Computed values

formula, space group, system, theory, result
tetragonal NbFeO4, No. 119, -, r2SCAN+U, electric field gradient V_zz at Fe 4.46 ×10²¹ V/m²; EFG asymmetry parameter η at the Fe site 0.00; electric field gradient V_zz at Nb -4.62 ×10²¹ V/m²; EFG asymmetry parameter η at the Nb site 0.00; Nb NQCC (absolute value) 35.8 MHz; highest-frequency Nb NQR line 5.96 MHz
Co3Ni, Pmm2, -, r2SCAN + spin-orbit coupling, magneto-crystalline anisotropy energy density K_MCA 0.56 MJ/m³; magnetic anisotropy ΔE 0.037 meV per magnetic atom; anisotropy field 0.83 T; magnetic hardness parameter 0.50; theoretical (BH)_max 564 kJ/m³; spin magnetization 1.68 T
rhombohedral Mn3Y3S8, No. 166, -, HSE06, theoretical energy gap for one spin direction 3.20 eV
orthorhombic Na2CuO4H4, No. 33, -, r2SCAN+U, theoretical bandgap energy 2.43 eV
monoclinic Bi6PtNi, No. 12, -, r2SCAN+rVV10, worst-axis resistivity scaling figure of merit ρ_0 × λ 23.6 ×10⁻¹⁶ Ω m²
tetragonal Ga4PtRu2, No. 139, -, r2SCAN, avg. Bader vol. (Ru) 17.8 Å3; avg. Bader vol. (Pt) 19.6 Å3; avg. Bader vol. (Ga) 12.8 Å3
orthorhombic Pt3Pd2Mo, No. 65, -, r2SCAN, DOS at the Fermi level (SOC included) 0.78 per eV per atom
orthorhombic PdRhLa2, No. 38, -, r2SCAN, reflectance at 450 nm 50 %; reflectance at 550 nm 55 %; reflectance at 633 nm 55 %; reflectance at 650 nm 55 %
monoclinic Pt2OsLa6Cl3, No. 12, Os-189 Mossbauer data, r2SCAN+rVV10, δ(Os) relative to the ¹⁸⁹Ir source -3.37 mm/s
monoclinic AsIF8, No. 15, -, r2SCAN+rVV10, ΔH_f -1.95 eV atom⁻¹
orthorhombic Ir3RuO8, No. 71, -, r2SCAN, log-log slope of magnetic moment versus volume 8.10; bulk modulus (K) 283 GPa
orthorhombic La2GeO2S3, No. 62, -, r2SCAN shifted to the HSE06 gap, n_a(589 nm) 2.42; refractive index along the b axis at 589 nm 2.48; refractive index at 589 nm for light polarized along c 2.34
monoclinic Np2ScNa3Se6, No. 12, -, r2SCAN+rVV10, electron density-of-states effective mass 0.66 m0; effective conduction band density of states (300 K) 1.3e+19 cm^-3; separation between the lowest conduction band and the next one of the same spin 0.37 eV; separation between the spin-up and spin-down conduction band minima 0.33 eV; effective mass (holes) 0.86 m0; m_dh* 1.2 m0
trigonal Al2Ta3TiC2, No. 156, -, r2SCAN, C11 357 GPa; C12 117 GPa; C13 112 GPa; C33 333 GPa; C44 152 GPa; C14 4.5 GPa
orthorhombic Ga3PdSr2, No. 25, -, r2SCAN, reflectance at 450 nm 46 %; reflectance at 550 nm 62 %; reflectance at 633 nm 61 %; reflectance at 650 nm 60 %
Mg3AgSn2, P4/mmm, -, r2SCAN, energy width ΔE of the hyperbolic window 0.00 eV; average interband ε₂ between 800 and 2500 nm 34
monoclinic In2Sr6P, No. 14, -, r2SCAN, avg. Bader vol. (Sr) 28.5 Å3; avg. Bader vol. (In) 75.0 Å3; avg. Bader vol. (P) 42.5 Å3
tetragonal Ga3CuPd12, No. 123, -, r2SCAN, "CIE L* 82; a* value 1; b* value 3; CIE 1976 a,b chroma 3"
tetragonal MoNbHf, No. 107, -, r2SCAN, interband imaginary permittivity ε″ at 3 eV 21; interband imaginary permittivity ε″ at 5 eV 16
C9H7N3OS, P-1, -, r2SCAN+rVV10, effective mass of electrons at an angle of 2° to the crystallographic b axis 3.9 m0; electron effective mass at 25° from [10−1] 11 m0; electron effective mass at 15° from [1−11] 32 m0
tetragonal NiMnCaAs2, No. 119, -, r2SCAN, volume per atom 18.1 A^3/atom
Pt2InAl, Pmmm, -, r2SCAN, Pt 5d orbital occupancy per atom 9.1; occupied Pt 5d band center relative to the Fermi level -4.11 eV; In 5s orbital occupancy per atom 1.0; occupied In 5s band center relative to the Fermi level -7.16 eV; In 5p orbital occupancy per atom 2.2; occupied In 5p band center relative to the Fermi level -4.68 eV
monoclinic Pd2CsCl8, No. 10, -, r2SCAN+rVV10, reflectance at 450 nm 30 %; reflectance at 550 nm 36 %; reflectance at 633 nm 34 %; reflectance at 650 nm 34 %
CaTi4N6, Cmcm, -, r2SCAN, mean atoms-in-molecules (AIM) charge on Ca 1.48 e; mean atoms-in-molecules (AIM) charge on Ti 2.05 e; mean atoms-in-molecules (AIM) charge on N -1.61 e